Simulation summary

formula & case & method & remark & result \\
\hline
Si$_{0.5}$Ge$_{0.5}$(001) channel strained to Si with HfO$_{2}$/SiO$_{2}$ as gate dielectric & Si dangling bond (backed by one Ge, one O and one Si) with added OH (charge 0; 0.2 Å into the amorphous SiO2 from the Si0.5Ge0.5/SiO2 interface at the channel's upper face; nearest its centre are O at 0.5 Å, H at 1.0 Å and Si at 1.3 Å) in a stack & PBEsol on HSE06 geometries & atoms' shifts narrowly missed their lab check; one small model of the interface; the alloy is an ordered stand-in & initial-state O 1s binding-energy shift caused by the defect (one atom 3.7 Å from the defect's centre) -0.02 eV; initial-state Si 2p binding-energy shift caused by the defect (one atom 4.0 Å from the defect's centre, the lower in value of 2 sorts there) -0.02 eV; initial-state Si 2p binding-energy shift caused by the defect (one atom 4.0 Å from the defect's centre, the higher in value of 2 sorts there) 0.05 eV; initial-state Si 2p binding-energy shift caused by the defect (one atom 4.1 Å from the defect's centre) -0.02 eV; initial-state O 1s binding-energy shift caused by the defect (one atom 4.4 Å from the defect's centre) 0.09 eV; initial-state Ge 2p binding-energy shift caused by the defect (one atom 4.7 Å from the defect's centre) -0.01 eV \\
TiN(111)/Hf$_{0.5}$Zr$_{0.5}$O$_{2}$ (orthorhombic)/TiN(111) + 5.6 O/nm² & Al on Zr's site (3.1 Å into the orthorhombic Hf0.5Zr0.5O2 from the electrode's outer plane that the polarization points away from; nearest its centre are Al at 0.0 Å, O at 1.8 Å and O at 1.8 Å) in a stack & PBEsol on r2SCAN geometries & atoms' shifts narrowly missed their lab check; one small model of the interface; the oxide has a head-to-head domain wall & initial-state O 1s binding-energy shift caused by the defect (one atom 3.2 Å from the defect's centre) -0.05 eV; initial-state Ti 2p binding-energy shift caused by the defect (one atom 3.3 Å from the defect's centre) 0.25 eV; initial-state O 1s binding-energy shift caused by the defect (one atom 3.3 Å from the defect's centre) -0.14 eV; initial-state Hf 4f binding-energy shift caused by the defect (one atom 3.3 Å from the defect's centre) 0.01 eV; initial-state Zr 3d binding-energy shift caused by the defect (one atom 3.4 Å from the defect's centre) -0.07 eV; initial-state O 1s binding-energy shift caused by the defect (one atom 3.5 Å from the defect's centre, the lower in value of 2 sorts there) -0.08 eV \\
a-HfO$_{2}$ on a-In$_{3}$GaZn$_{2}$O$_{8}$ & O vacancy (charge +2; 0.7 Å into the amorphous In3GaZn2O8 from the interface; nearest its centre are O at 1.9 Å, O at 2.3 Å and Hf at 2.3 Å) in a stack & PBEsol on HSE06 geometries & atoms' shifts narrowly missed their lab check; one small model of the interface & initial-state O 1s binding-energy shift caused by the defect (one atom 1.9 Å from the defect's centre) 0.74 eV; initial-state O 1s binding-energy shift caused by the defect (one atom 2.3 Å from the defect's centre) 0.66 eV; initial-state Hf 4f binding-energy shift caused by the defect (one atom 2.3 Å from the defect's centre) 0.42 eV; initial-state In 3d binding-energy shift caused by the defect (one atom 2.4 Å from the defect's centre) 0.59 eV; initial-state O 1s binding-energy shift caused by the defect (one atom 2.5 Å from the defect's centre) 0.65 eV; initial-state In 3d binding-energy shift caused by the defect (one atom 2.5 Å from the defect's centre, the lower in value of 2 sorts there) 0.45 eV \\
a-ZrO$_{2}$ on a-Al$_{2}$O$_{3}$ & O vacancy (charge +2; 2.0 Å into the amorphous Al2O3 from the interface; nearest its centre are O at 1.8 Å, Al at 2.0 Å and Al at 2.0 Å) in a stack & PBEsol on HSE06 geometries & atoms' shifts narrowly missed their lab check; one small model of the interface; includes a wider rearrangement of the stack & initial-state O 1s binding-energy shift caused by the defect (one atom 3.4 Å from the defect's centre, the higher in value of 2 sorts there) 0.45 eV; initial-state Al 2p binding-energy shift caused by the defect (one atom 3.4 Å from the defect's centre) 1.03 eV; initial-state O 1s binding-energy shift caused by the defect (one atom 3.5 Å from the defect's centre) 0.18 eV; initial-state Al 2p binding-energy shift caused by the defect (one atom 3.6 Å from the defect's centre) 0.76 eV \\
Al$_{2}$O$_{3}$/GaN(0001) & O vacancy with added 2 H (charge +4; 1.7 Å into the amorphous Al2O3 from the interface at the Ga face (0001) of GaN; nearest its centre are O at 1.0 Å, Al at 1.4 Å and H at 2.0 Å) in a stack & PBEsol on HSE06 geometries & atoms' shifts narrowly missed their lab check; one small model of the interface; the glass has partly ordered; includes a wider rearrangement of the stack; the passivant doesn't stay bonded at the defect & initial-state O 1s binding-energy shift caused by the defect (one atom 4.3 Å from the defect's centre) 1.19 eV \\
HfO$_{2}$/SiO$_{2}$/Si(001) & O vacancy (charge +2; 3.5 Å into the amorphous HfO2 from the SiO2/HfO2 interface nearest the channel's upper face; nearest its centre are O at 0.3 Å, Hf at 2.1 Å and Hf at 2.2 Å) in a stack & PBEsol on HSE06 geometries & atoms' shifts narrowly missed their lab check; one small model of the interface; atoms move off their sites; the defect has rebonded away from its first site & initial-state O 1s binding-energy shift caused by the defect (one atom 2.8 Å from the defect's centre, the 3rd highest in value of 3 sorts there) 0.06 eV; initial-state O 1s binding-energy shift caused by the defect (one atom 2.8 Å from the defect's centre, the 2nd highest in value of 3 sorts there) 0.18 eV; initial-state O 1s binding-energy shift caused by the defect (one atom 2.8 Å from the defect's centre, the highest in value of 3 sorts there) 0.34 eV; initial-state O 1s binding-energy shift caused by the defect (one atom 3.0 Å from the defect's centre) 0.18 eV; initial-state O 1s binding-energy shift caused by the defect (one atom 3.1 Å from the defect's centre, the lower in value of 2 sorts there) 0.08 eV; initial-state O 1s binding-energy shift caused by the defect (one atom 3.1 Å from the defect's centre, the higher in value of 2 sorts there) 0.14 eV \\